Calculated properties

[HSE06 on r2SCAN geometries] melt-quenched amorphous InGaZnO₄ (quench rate 270 K/ps), O atom (bonded to 1 In and 3 Zn; 3.06 Å from the defect) at interstitial H (charge -1; as H on metal; nearest metals In at 1.9 Å, In at 1.9 Å, Zn at 2.9 Å, Ga at 3.1 Å and Zn at 3.7 Å) (remark: such values missed their lab check; a learned potential made the glass; usually not the lowest form at this charge; the sign means little, as η is near 1): ¹⁷O quadrupolar coupling constant C_Q = -3.45 MHz
[DFT-r2SCAN] amorphous 4:1:1 indium-gallium-zinc oxide, O atom (bonded to 3 In; 3.47 Å from the defect) at interstitial H (charge +1; as a hydroxyl; nearest metals In at 2.4 Å, In at 2.8 Å, In at 2.8 Å, In at 2.9 Å and Ga at 3.0 Å) (remark: such values missed their lab check; a learned potential made the glass): ¹⁷O quadrupolar coupling constant C_Q = 3.59 MHz, electric-field-gradient (EFG) asymmetry η = 0.89
[DFT-r2SCAN] amorphous 4:2:3 indium-gallium-zinc oxide, O atom (bonded to 2 In and 2 Zn at 1.93 to 2.24 Å), no defects, quench #2 (remark: such values missed their lab check; a learned potential made the glass; the sign means little, as η is near 1): ¹⁷O quadrupolar coupling constant C_Q = -2.08 MHz, electric-field-gradient (EFG) asymmetry η = 0.90
[LAK on r2SCAN geometries] amorphous 1:1:2 indium-gallium-zinc oxide, O atom (of a hydroxyl; neighbours Ga at 1.93 Å (which has 4 O), Zn at 2.06 Å (4 O), Zn at 2.23 Å (5 O); H at 0.995 Å; 0.99 Å from the defect) at an O vacancy holding two H (charge +2; as one H on metal and a hydroxyl; the missing O was bonded to 1 In, 1 Ga and 2 Zn; nearest metals In at 2.0 Å, Zn at 2.2 Å, Zn at 2.4 Å, Ga at 2.6 Å and Zn at 3.5 Å) (remark: such values missed their lab check; a learned potential made the glass; includes a lasting rearrangement of the glass): ¹⁷O quadrupolar coupling constant C_Q = -5.10 MHz, electric-field-gradient (EFG) asymmetry η = 0.45
[LAK on r2SCAN geometries] non-crystalline In-Zn oxide of metal composition In:Zn = 1:1, O atom (bonded to 3 In; 3.32 Å from the defect) at an O vacancy holding two H (charge 0; as two H on metals; the missing O was bonded to 4 In; nearest metals In at 2.1 Å, In at 2.1 Å, In at 2.3 Å, In at 2.5 Å and In at 3.5 Å) (remark: such values missed their lab check; a learned potential made the glass; includes a lasting rearrangement of the glass): ¹⁷O quadrupolar coupling constant C_Q = 4.77 MHz
[LAK on r2SCAN geometries] amorphous 1:2:1 indium-gallium-zinc oxide, O atom (bonded to 1 In and 2 Ga; 3.75 Å from the defect) at an O vacancy (charge 0; the missing O was bonded to 1 In and 2 Ga; nearest metals In at 1.6 Å, Ga at 1.7 Å, Ga at 2.9 Å, In at 3.1 Å and Zn at 3.4 Å) (remark: such values missed their lab check; a learned potential made the glass; includes a lasting rearrangement of the glass): ¹⁷O quadrupolar coupling constant C_Q = 5.55 MHz
[HSE06 on r2SCAN geometries] amorphous 1:3:6 indium-gallium-zinc oxide, O atom (bonded to 1 In and 2 Zn; to 1 In and 3 Zn without the defect; 3.92 Å from the defect) at an O vacancy (charge +2; the missing O was bonded to 1 In and 2 Zn; nearest metals In at 2.1 Å, Zn at 2.3 Å, Zn at 3.0 Å, Ga at 3.3 Å and Zn at 3.4 Å) (remark: such values missed their lab check; a learned potential made the glass): ¹⁷O quadrupolar coupling constant C_Q = 5.13 MHz
[r2SCAN with semicore states] amorphous 3:2:1 indium-gallium-zinc oxide, O atom (bonded to 2 In and 1 Zn at 1.96 to 2.07 Å), no defects, quench #2 (remark: such values missed their lab check; a learned potential made the glass): ¹⁷O quadrupolar coupling constant C_Q = 5.07 MHz
[DFT-r2SCAN] amorphous 2:1:1 indium-gallium-zinc oxide, O atom (bonded to 3 Ga and 1 Zn; to 2 Ga and 1 Zn without the defect; 2.59 Å from the defect) at interstitial H (charge -1; as H on metal; nearest metals Ga at 1.7 Å, Ga at 1.7 Å, Ga at 2.8 Å, Ga at 3.1 Å and Zn at 3.3 Å) (remark: such values missed their lab check; a learned potential made the glass; usually not the lowest form at this charge): ¹⁷O quadrupolar coupling constant C_Q = -3.80 MHz, electric-field-gradient (EFG) asymmetry η = 0.78
[DFT-r2SCAN] amorphous 2:3:1 indium-gallium-zinc oxide, O atom (bonded to 3 Ga; 3.95 Å from the defect) at interstitial H (charge -1; as a hydroxyl; nearest metals Zn at 2.4 Å, In at 2.5 Å, In at 2.5 Å, In at 2.6 Å and In at 2.9 Å) (remark: such values missed their lab check; a learned potential made the glass; metals trap two of the electrons, and in HSE06 such forms are almost never as stable as charge +1; includes a lasting rearrangement of the glass): ¹⁷O quadrupolar coupling constant C_Q = 6.45 MHz, electric-field-gradient (EFG) asymmetry η = 0.19
[LAK on r2SCAN geometries] amorphous 1:3:2 indium-gallium-zinc oxide, O atom (bonded to 1 In and 2 Ga; 3.01 Å from the defect) at an O vacancy (charge 0; the missing O was bonded to 1 In, 1 Ga and 2 Zn; nearest metals Ga at 1.5 Å, Zn at 1.5 Å, Zn at 2.3 Å, In at 2.7 Å and Ga at 3.4 Å) (remark: such values missed their lab check; a learned potential made the glass): ¹⁷O quadrupolar coupling constant C_Q = 5.22 MHz
[LAK on r2SCAN geometries] amorphous 3:1:2 indium-gallium-zinc oxide, O atom (bonded to 1 Ga and 2 Zn at 1.79 to 2.05 Å), no defects, quench #4 (remark: such values missed their lab check; a learned potential made the glass): ¹⁷O quadrupolar coupling constant C_Q = -2.10 MHz
[LAK on r2SCAN geometries] non-crystalline In-Ga oxide of metal composition In:Ga = 1:1, O atom (bonded to 1 In and 2 Ga at 1.90 to 2.07 Å), no defects, quench #1 (remark: such values missed their lab check; a learned potential made the glass): ¹⁷O quadrupolar coupling constant C_Q = 5.54 MHz
[DFT-r2SCAN] non-crystalline Ga-Zn oxide of metal composition Ga:Zn = 2:1, O atom (bonded to 2 Ga and 1 Zn at 1.85 to 2.01 Å), no defects, quench #2 (remark: such values missed their lab check; a learned potential made the glass): ¹⁷O quadrupolar coupling constant C_Q = 4.84 MHz, electric-field-gradient (EFG) asymmetry η = 0.59